| Compound | System | Method | Maximum bond angle θ(C-Mo-O) [°] |
|---|---|---|---|
| gaseous Mo(CO)5(OH2) | name: aquapentacarbonylmolybdenum | ωB97X-D3(BJ) | 179 |